First-principles data

Calculations on delafossite ScCuO2 (R-3m) (external pressure of 1.5 GPa) with AM05 yield a mean electron mass of 0.66 electron masses. Calculations on trigonal Zn8S7Se (P3m1) (external pressure of 20 GPa) with DFT-LDA yield a volume of 16.2 Å³ per atom. With WC, we obtain for rhombohedral NaAgIBr (R3m) a calculated smallest direct gap of 1.879 eV. Calculations on monoclinic AlNbO4 (+1% axial strain along [100] at fixed cross-section) with HSE06@PBE yield a calculated smallest direct gap of 5.845 eV. With PBE+D4+SOC, we obtain for Se (P3121) a lowest optical phonon at the zone centre (negative if imaginary) of 125.5 cm⁻¹. Calculations on CuPt-ordered InGaSb2 with DFT (PBE) yield an energy relative to the P-4m2 order of 5.634 meV/atom. Calculations on orthorhombic SnBi2Se2S (Imm2) (+1% axial strain along [010] at fixed cross-section) with DFT (PBE) yield a density of states within about 0.2 eV of the Fermi level of 0.462 states/eV per atom, an energy relative to the unstrained cell of 0.724 meV/atom and a uniaxial stress, positive in tension of 0.921 GPa. Calculations on monoclinic Bi4S3Te3 (Cm) (under biaxial strain of +0.8% in the (100) plane) with PBE+D3(BJ) yield a longest distance from Bi to its first shell of neighbours of 3.247 Å and a strain normal to the (100) plane of -0.918 %. Calculations on orthorhombic In2GaP3 (Imm2) ([010], [001] shear strain component = +4.5%) with DFT (r2SCAN) yield a calculated band gap of 1.17 eV. With revPBE, we obtain for tetragonal perovskite BaTiO3 a mean electron mass of 0.62 electron masses. Experimentally, BaTiO3 (P4mm) has an electron mass of 6.5 m_e (n-type). With DFT (PBEsol), we obtain for monoclinic AuIn4 (C2/m) (ε_[010] = -0.8%, uniaxial) a density of states within about 0.2 eV of the Fermi level of 0.398 states/eV per atom, an energy relative to the unstrained cell of 0.220 meV/atom and a uniaxial stress, positive in tension of -0.353 GPa. Calculations on CrPb2O5 (C2/m) with DFT (PBEsol) (remark: without LO-TO splitting) yield a top optical phonon of 891 cm⁻¹. Calculations on rhombohedral Cd2Zn3O5 (R3m) with DFT (PBE) yield an energy of formation of -1.19 eV per atom. Calculations on cubic Mg2Si with WC (remark: doubtful: the gap is so narrow that the bands may be crossed or inverted) yield a calculated smallest direct gap of 1.885 eV. Experimentally, Mg2Si (Fm-3m) has a smallest direct gap of 2.27 eV (antifluorite, E0 transition at k = 0, tentative assignment, electroreflectance). With HSE06@PBE, we obtain for rhombohedral LiAlNCl (R3m) a calculated smallest direct gap of 5.737 eV. Calculations on NbB2 (P6/mmm) (on the lattice of VB2) with r²SCAN+rVV10 yield a bulk modulus of 595 GPa.